Calculated properties

- Ni2HfGe2 (I4/mmm): MS2 (remark: doubtful: it includes the strain energy of another functional's geometry) ΔEf -0.51 eV per atom
- NbWMo2Rh2 (Imm2): TM (remark: doubtful: it includes the strain energy of another functional's geometry) ΔEf 0.06 eV per atom
- AgCu5P (P4/mmm): DFT-LDA ΔEf 0.08 eV per atom
- NbAu2Zn (Fm-3m): MACE-MPA-0 (machine-learned potential) ΔEf -0.04 eV per atom
- Mg2ZnHg4Te7 (R3m): HSE06 hybrid DFT ΔEf -0.53 eV per atom
- Si5NbAl2C4 (P3m1): DFT (PBEsol) ΔEf 0.23 eV per atom
- Au4SnGeSb2 (Imma), Imma order with 46% unlike pairs: DFT (PBEsol) ΔEf -0.04 eV per atom
- Cr3Te2Se2 (C2/m): HSE06 hybrid DFT ΔEf -0.67 eV per atom
- Cu7Cd (Fm-3m): r²SCAN-L ΔEf 0.07 eV per atom
- NbW3S4Se4 (P-6m2): r²SCAN+D3(BJ) ΔEf -0.85 eV per atom
- MgCd4Zn3Te8 (P3m1): MS-B86bl (remark: doubtful: it includes the strain energy of another functional's geometry) ΔEf -0.48 eV per atom
- Ti3Pt2Cu2Al (Pmm2): SCAN+rVV10 (remark: doubtful: it includes the strain energy of another functional's geometry) ΔEf -0.64 eV per atom